Within r²SCAN+U, O9 Ti3 V2 (space group No. 15) (for T = 300 K) is found to have a κ_L,a of 6.6 W/(m·K), a LTC along the b-axis of 6.3 W/(m·K) and a LTC along the c-axis of 6.6 W/(m·K).
Cd1 Ga4 P4 S1 (space group No. 160) (for T = 600 K) was studied in DFT (r2SCAN), where its lattice heat conductivity equals 9.7 W/(m·K), its isotopically pure lattice thermal conductivity equals 9.9 W/(m·K), its κ_L at 100 nm grain size equals 5.7 W/(m·K), its phonon thermal diffusivity equals 5.1 mm²/s, its C_V equals 1.90 MJ/(m³ K) and its heat-capacity-weighted anharmonic linewidth-to-frequency ratio in percent equals 1.6.
SrI2-type EuI2 (for T = 300 K) was studied in r²SCAN+rVV10, where its lattice heat conductivity equals 0.66 W/(m·K), its isotopically pure lattice thermal conductivity equals 0.66 W/(m·K), its κ_L at 100 nm grain size equals 0.56 W/(m·K), its phonon thermal diffusivity equals 0.64 mm²/s, its C_V equals 1.03 MJ/(m³ K) and its heat-capacity-weighted anharmonic linewidth-to-frequency ratio in percent equals 3.4.
Within DFT (r2SCAN), P2 S6 Ti1 (space group No. 43) (for T = 600 K) is found to have a lattice heat conductivity of 1.3 W/(m·K), an isotopically pure lattice thermal conductivity of 1.3 W/(m·K), a κ_L at 100 nm grain size of 1.1 W/(m·K), a phonon thermal diffusivity of 0.87 mm²/s, a C_V of 1.50 MJ/(m³ K) and a heat-capacity-weighted anharmonic linewidth-to-frequency ratio in percent of 3.3.
Within r²SCAN+rVV10, Cl3 In1 (space group No. 12) (for T = 600 K) is found to have a κ_L,a of 1.5 W/(m·K).
chondrodite Mg5Si2O8F2 (for T = 300 K) was studied in DFT (r2SCAN), where its κ_L,a equals 8.3 W/(m·K), its LTC along the b-axis equals 11 W/(m·K) and its LTC along the c-axis equals 7.8 W/(m·K).
F1 H6 Na1 O6 Te1 (space group No. 146) (for T = 300 K) was studied in r²SCAN+rVV10, where its κ_L,a equals 2.2 W/(m·K), its LTC along the b-axis equals 2.2 W/(m·K) and its LTC along the c-axis equals 2.8 W/(m·K).
ordered inverse spinel Zn2SnO4 (space group No. 91) (for T = 300 K) was studied in DFT (r2SCAN), where its κ_L,a equals 9.5 W/(m·K), its LTC along the b-axis equals 9.5 W/(m·K) and its LTC along the c-axis equals 9.9 W/(m·K).
Within r²SCAN+rVV10, Se1 Te1 Zn2 (space group No. 156) (for T = 300 K) is found to have a lattice heat conductivity of 11 W/(m·K), an isotopically pure lattice thermal conductivity of 12 W/(m·K), a κ_L at 100 nm grain size of 5.8 W/(m·K), a phonon thermal diffusivity of 7.2 mm²/s, a C_V of 1.57 MJ/(m³ K) and a heat-capacity-weighted anharmonic linewidth-to-frequency ratio in percent of 1.0.
Cu3 S1 Se2 Ta1 Te1 (space group No. 8) (for T = 600 K) was studied in DFT (r2SCAN), where its lattice heat conductivity equals 2.1 W/(m·K), its isotopically pure lattice thermal conductivity equals 2.1 W/(m·K), its κ_L at 100 nm grain size equals 1.4 W/(m·K), its phonon thermal diffusivity equals 1.2 mm²/s, its C_V equals 1.76 MJ/(m³ K) and its heat-capacity-weighted anharmonic linewidth-to-frequency ratio in percent equals 5.9.
Within r²SCAN+rVV10, BaSrAgBi (space group F-43m) (at 300 K) is found to have a lattice heat conductivity of 0.97 W/(m·K), an isotopically pure lattice thermal conductivity of 0.97 W/(m·K), a κ_L at 100 nm grain size of 0.81 W/(m·K), a phonon thermal diffusivity of 0.80 mm²/s, a C_V of 1.20 MJ/(m³ K) and a heat-capacity-weighted anharmonic linewidth-to-frequency ratio in percent of 4.1.
Within DFT (r2SCAN), PdCrO4 (space group Cmmm) (at 300 K) is found to have a κ_L,a of 27 W/(m·K), a LTC along the b-axis of 32 W/(m·K) and a LTC along the c-axis of 58 W/(m·K).